Simulation summary

With DFT-r2SCAN, we obtain for Ag2CuPS4 [I-4] a total magnetic moment per atom of 0.0 μB/atom.

With DFT-r2SCAN, we obtain for the (112) surface of Ba4TaV3O12 [Immm] a surface energy per unit area of 0.9 J/m2.

With DFT-r2SCAN, we obtain for gadolinium yttrium oxide (Gd3Y13O24) [P1, triclinic] a spin-spiral energy gain over the lowest collinear state of 0.0 meV per magnetic atom, a spin-spiral turn angle between the closest neighbors that turn, measured from collinear alignment of 0.00 degrees and a spin-spiral rotation angle per unit length of 0 ° per nm.

Calculations on the (10-10) surface plane of actinium chromium germanide (AcCrGe3) [P6_3/mmc, hexagonal] with DFT-r2SCAN yield an electron work function of 3.6 eV.

Calculations on copper scandium oxide (CuSc2O4) [P2_1/c, monoclinic] with DFT-r2SCAN yield a density of 4.47 g cm⁻³.

Calculations on La2Co2S5 [P-4m2] with r²SCAN+rVV10 yield a theoretical lowest direct bandgap of 0.48 eV.

Calculations on cesium manganese chloride (Cs3MnCl5) [I4/mcm, tetragonal] with r²SCAN+U+rVV10 yield a formation energy of -2.1 eV per atom.

Calculations on FeHf4C3P2 [P2_1/m, monoclinic] with DFT-r2SCAN yield a density of 10.70 g cm⁻³, an energy above the convex hull of competing phases of 48 meV/atom, an atomisation energy per atom of 6.95 eV per atom and a D(E_F) of 0.24 per eV per atom.